Computed values

According to r²SCAN+rVV10, HfBi2 (Pnnm, No. 58) has a calculated density of 12.48 g/cm³, a decomposition energy ΔE_d (compound minus competing phases) of 13 meV atom⁻¹, a cohesive energy E_c of 4.12 eV per atom and a density of states at the Fermi energy of 0.22 per eV per atom.

According to r2SCAN, Pt9Ag17Al (R3m, No. 160) has a volume per atom of 16.3 Å^3/atom.

According to G0W0@r²SCAN, Bi4SiTe7 (P-3m1, No. 164) has a bandgap calculated with G0W0 of 0.98 eV.

According to r2SCAN, the (010) surface of Sc2HfSe4 (Cmmm, No. 65) has a surface energy γ of 0.45 J/m2.

At the r2SCAN level, petedunnite (CaZnSi2O6) shows a calculated E_g (direct) of 5.08 eV.

At the r²SCAN+rVV10 level, CsGaP (P21/c, No. 14) shows a magnetization M of 0.00 Bohr magnetons per atom.

According to derived from HSE06, and from the study of self-trapping (r²SCAN, with the carrier's self-interaction removed), with any spin-orbit correction, Rb2CuTaS4 (Fddd) has a calculated energy gap, corrected for any spin-orbit coupling, minus the depth of the self-trapped hole (STH) state measured from the VBM of 2.78 eV.

According to r2SCAN, SmErPt (Pnma, No. 62) has a calculated density of 11.35 g/cm³, a decomposition energy ΔE_d (compound minus competing phases) of -12 meV atom⁻¹ and a density of states at the Fermi energy of 0.87 per eV per atom.